Calculated properties

Compound  System  Functional  Remark  Result
H-terminated Si(100)-(2×1) (one H per dimer atom)  O atom (in CH3O2; bonded to C, and to Si of the surface) of reacted HCOOH (turned into CH3O2 (with H from the slab, on Si)), adsorbed at an areal density of 0.85/nm²  PBEsol ΔSCF on r2SCAN+rVV10 geometries  other products may be lower  core-level O 1s binding energy (from the vacuum level of the adsorbate-free surface, calibrated to one measured line) 536.53 eV
OH-terminated m-HfO2(-111) (terminal OH: 2.3 nm⁻², bridging OH: 2.3 nm⁻²)  surface O atom (bonded to 3 Hf, and to Hf of the adsorbate; 1.0 Å below the adsorbate-free surface's top heavy atom) beside the adsorbed product of the step (O)2Hf(NEtMe)2* + H2O → (O)2Hf(NEtMe)(OH)* + HNEtMe (earlier: Hf(NEtMe)4 binds at O-H and loses NEtMe as HNEtMe, then the grafted group loses NEtMe as HNEtMe to another O-H), adsorbed at an areal density of 0.76/nm²  r2SCAN ΔSCF on r2SCAN+rVV10 geometries  its lab check passed, but had no case like this; the product may have lower forms  core-level O 1s binding energy (from the vacuum level of the adsorbate-free surface, calibrated to one measured line) 535.36 eV; core-level O 1s binding-energy shift (relative to the substrate's own line) 0.16 eV; initial-state part of the O 1s shift (relative to the substrate's own line) 0.17 eV; final-state (screening) part of the O 1s shift (relative to the substrate's own line) -0.01 eV
bare RuAl(110)  O atom (bonded to 2 H, and to Ru of the surface) of intact adsorbed H2O, coverage 1.00 per nm²  r2SCAN ΔSCF on r2SCAN+rVV10 geometries  its lab check passed, but had no case like this  core-level O 1s binding energy (from the Fermi level, calibrated to one measured line) 533.57 eV
(2×2)-O/Ru(0001) (0.25 ML, hcp hollow)  surface O atom (bonded to 3 Ru, and to Hf of the adsorbate; 0.1 Å above the adsorbate-free surface's top heavy atom) beside intact adsorbed Hf(OMe)4, adsorbed at an areal density of 0.99/nm²  PBEsol ΔSCF on r2SCAN+rVV10 geometries  its lab check passed, but had no case like this  core-level O 1s binding energy (from the Fermi level, calibrated to one measured line) 530.77 eV
pristine hexagonal La2O3(0001)  surface O atom (bonded to 3 La; level with the surface's top heavy atom; one of 9 alike)  HSE06 ΔSCF on r2SCAN+rVV10 geometries  its lab check passed, but had no case like this; a little less sure, as it converged slowly  core-level O 1s binding energy (from the vacuum level, calibrated to one measured line) 533.07 eV
(101) face of alpha-cristobalite SiO2 carrying 4.9 hydroxyls per square nanometre as single silanols  surface O atom (bonded to Si, and to Ga of the adsorbate; accepting an H bond from O; 0.3 Å below the adsorbate-free surface's top heavy atom) beside the adsorbed product of the step O-GaMe2* + O3 → O-GaMe(CH2-OOOH)* (earlier: GaMe3 binds at O-H and loses Me as CH4), adsorbed at an areal density of 0.61/nm²  HSE06 ΔSCF on r2SCAN+rVV10 geometries  its lab check passed, but had no case like this; the product may have lower forms  core-level O 1s binding energy (from the vacuum level of the adsorbate-free surface, calibrated to one measured line) 536.83 eV; core-level O 1s binding-energy shift (relative to the substrate's own line) -1.12 eV
amorphous Al2O3 with 7.2 OH per nm²  surface O atom (bonded to H and Al, and to Ta of the adsorbate; 0.6 Å below the adsorbate-free surface's top heavy atom) beside reacted Ta(NMe2)5 (turned into C10H31N5Ta (with H from the slab, on O)), coverage 0.45 per nm²  HSE06 ΔSCF on r2SCAN+rVV10 geometries  its lab check passed, but had no case like this; one small patch, and a learned potential made the glass; the surface is metastable, as it has a lower form; other products may be lower  core-level O 1s binding energy (from the vacuum level of the adsorbate-free surface, calibrated to one measured line) 536.80 eV; core-level O 1s binding-energy shift (relative to the substrate's own line) 0.81 eV
clean rutile SnO2(110) surface  surface O atom (bonded to 2 Sn, and to Hf of the adsorbate; 0.1 Å below the adsorbate-free surface's top heavy atom; one of 2 alike) beside the adsorbed product of the step HfCl4 → HfCl3* + Cl*, adsorbed at an areal density of 0.78/nm²  PBEsol ΔSCF on r2SCAN+rVV10 geometries  its lab check passed, but had no case like this; the product may have lower forms  core-level O 1s binding energy (from the vacuum level of the adsorbate-free surface, calibrated to one measured line) 536.88 eV; core-level O 1s binding-energy shift (relative to the substrate's own line) 0.05 eV
hydroxylated m-ZrO2(001) at a bridging OH coverage of 7.5 nm⁻²  surface O atom (bonded to 2 Zr, and to Mo of the adsorbate; 0.9 Å below the adsorbate-free surface's top heavy atom) beside the adsorbed product of the step O-H* + MoO2Cl2 → O-MoO2Cl* + HCl, adsorbed at an areal density of 0.93/nm²  PBEsol ΔSCF on r2SCAN+rVV10 geometries  its lab check passed, but had no case like this; the product may have lower forms  core-level O 1s binding energy (from the vacuum level of the adsorbate-free surface, calibrated to one measured line) 534.67 eV; core-level O 1s binding-energy shift (relative to the substrate's own line) -0.47 eV
GeO2 film on the Ge(110) substrate  mean line of the regular O atoms inside the amorphous GeO2 in a stack  HSE06 ΔSCF  one small model of the interface  core-level O 1s binding energy (from the valence band maximum of Ge, calibrated to one measured line) 531.26 eV
CoSi2(111) (bare, Si-Co-Si termination)  O atom (bonded to 2 Si of the surface) of reacted N2O (split into N2 (on Co) and O (on Si)), adsorbed at an areal density of 0.91/nm²  RPBE ΔSCF on r2SCAN+rVV10 geometries  its lab check passed, but had no case like this; other products may be lower  core-level O 1s binding energy (from the Fermi level, calibrated to one measured line) 530.30 eV
p(2×2)-O/Ir(111) (0.25 ML, fcc hollow)  O atom (in C2H3O; bonded to C, and to Ir of the surface) of reacted acetic acid (split into C2H3O (on Ir and O) and OH (on Ir)), adsorbed at an areal density of 0.98/nm²  PBEsol ΔSCF on r2SCAN+rVV10 geometries  other products may be lower  core-level O 1s binding energy (from the Fermi level, calibrated to one measured line) 531.34 eV
OH-terminated MgO(111) with a bridging OH density of 13.1 nm⁻²  surface O atom (bonded to 6 Mg; 2.3 Å below the surface's top heavy atom; one of 12 alike)  HSE06 ΔSCF on r2SCAN+rVV10 geometries  -  core-level O 1s binding energy (from the vacuum level, calibrated to one measured line) 532.08 eV
W(110) (clean surface)  O atom (bonded to C, and to 2 W of the surface) of intact adsorbed EtCOOH, adsorbed at an areal density of 0.88/nm²  r2SCAN ΔSCF on r2SCAN+rVV10 geometries  its lab check passed, but had no case like this  core-level O 1s binding energy (from the Fermi level, calibrated to one measured line) 531.55 eV
4H-SiC(0001) with a monolayer of OH (one on each top Si site)  O atom (bonded to O and Si of the surface) of reacted atomic O (turned into HO2 (with OH from the slab, on Si)), adsorbed at an areal density of 1.02/nm²  PBEsol ΔSCF on r2SCAN+rVV10 geometries  an idealized termination; other products may be lower; less sure, as electrons probably drifted into a level that the hole pulls down  core-level O 1s binding energy (from the vacuum level of the adsorbate-free surface, calibrated to one measured line) 537.56 eV
Rh(111) (clean surface)  O atom (in CO; bonded to C; one of 2 alike) of reacted dicobalt hexacarbonyl tert-butylacetylene (split into C10H10Co2O4 (on Rh) and 2 × CO (on Rh)), adsorbed at an areal density of 1.01/nm²  RPBE ΔSCF on r2SCAN+rVV10 geometries  its lab check passed, but had no case like this; other products may be lower  core-level O 1s binding energy (from the Fermi level, calibrated to one measured line) 530.31 eV
a-Al2O3/ZnO(11-20)  mean line of the regular O atoms inside the ZnO in a stack  HSE06 ΔSCF  one small model of the interface  core-level O 1s binding energy (from the valence band maximum of ZnO, calibrated to one measured line) 528.19 eV
gaseous tetracarbonylnickel (Ni(CO)4)  O atom (bonded to C; one of 4 alike), isolated molecule  HSE06 ΔSCF on r2SCAN+rVV10 geometries  its lab check passed, but lacked some of these elements  core-level O 1s binding energy (from the vacuum level, calibrated to one measured line) 540.30 eV; core-level O 1s binding-energy shift (relative to O bonded to 2 H in gaseous H2O) 0.40 eV
m-phase HfO2(010) film between TiN(001) contacts with 3.7 added oxygen atoms per square nanometer  O atom (bonded to 3 Hf at 2.00 to 2.08 Å; 3.1 Å from the defect's centre; 4.4 Å into the monoclinic HfO2(010) from the electrode's outer plane) at interstitial O (1.7 Å into the monoclinic HfO2(010) from the electrode's outer plane) in a stack  r2SCAN ΔSCF  atoms' shifts narrowly missed their lab check; one small model of the interface; includes a wider rearrangement of the stack; the oxide's binding energies are probably too high  core-level O 1s binding energy (from the Fermi level, calibrated to one measured line) 530.75 eV
gaseous tetrafluorooxotungsten (WOF4)  O atom (bonded to W), gas phase, single molecule  r2SCAN ΔSCF on r2SCAN+rVV10 geometries  its lab check passed, but lacked some of these elements  core-level O 1s binding energy (from the vacuum level, calibrated to one measured line) 539.68 eV; core-level O 1s binding-energy shift (relative to O bonded to 2 H in gaseous H2O) -0.22 eV; initial-state part of the O 1s shift (relative to O bonded to 2 H in gaseous H2O) 2.25 eV; final-state (screening) part of the O 1s shift (relative to O bonded to 2 H in gaseous H2O) -2.47 eV
orthorhombic Hf0.5Zr0.5O2(100) on amorphous Al2O3  mean line of the regular O atoms inside the orthorhombic Hf0.5Zr0.5O2 in a stack  r2SCAN ΔSCF on HSE06 geometries  one small model of the interface; the alloy is an ordered stand-in  core-level O 1s binding energy (from the valence band maximum of orthorhombic Hf0.5Zr0.5O2, calibrated to one measured line) 527.98 eV
amorphous HfO2 capacitor with Ti3AlC(001) electrodes  O atom (bonded to 3 Hf at 1.98 to 2.27 Å; 4.3 Å into the amorphous HfO2 from the electrode's outer plane) in a stack  LAK ΔSCF on r2SCAN geometries  atoms' shifts narrowly missed their lab check; one small model of the interface; the stack's own moments are left out; the oxide's binding energies are probably too high  core-level O 1s binding energy (from the Fermi level, calibrated to one measured line) 531.07 eV
Mo(110)-(2×1) with 0.5 ML of O in threefold hollow sites  O atom (in C2H5O; bonded to C, and to 3 Mo of the surface) of reacted SiMe3(OEt) (split into C3H9Si (on O) and C2H5O (on Mo)), adsorbed at an areal density of 0.89/nm²  PBEsol ΔSCF on r2SCAN+rVV10 geometries  its lab check passed, but had no case like this; other products may be lower  core-level O 1s binding energy (from the Fermi level, calibrated to one measured line) 532.16 eV
amorphous HfO2/amorphous InGaZnO4 heterostructure  mean line of the regular O atoms inside the amorphous HfO2 in a stack  PBEsol ΔSCF on HSE06 geometries  one small model of the interface; the band offset between the layers probably has the wrong sign  core-level O 1s binding energy (from the valence band maximum of amorphous InGaZnO4, calibrated to one measured line) 528.32 eV